Computed values

When Cd6SSe4Te (Cm) is calculated with GGA-PBE (remark: doubtful: it includes the strain energy of another functional's geometry), the enthalpy of mixing ΔH_mix from the Cm end members Cd3SSe2 and Cd3TeSe2 is 1.387 meV/atom.